First-principles data

amorphous In-Ga oxide (In:Ga = 1:2), Ga atom (bonded to 4 O at 1.80 to 1.90 Å) (the 2nd highest in coupling of 5 such), defect-free, quenched sample 6 | r2SCAN meta-GGA (remark: such values missed their lab check; a learned potential made the glass) | ⁷¹Ga quadrupole coupling constant (C_Q) 19.9 MHz | electric-field-gradient (EFG) asymmetry η 0.51
hydroxylated α-Al2O3(1-102), with 4.1 terminal OH and 4.1 bridging OH per nm², after adsorbing 0.8 HCl per nm², removal of one surface atom as H2O(g), surface area of 1.22 nm² per cell | r²SCAN+rVV10 (remark: not checked against measurements; an upper bound; the starting surface has a lower form) | lowest removal energy found among the sites, with any ligands supplied by the surface 1.83 eV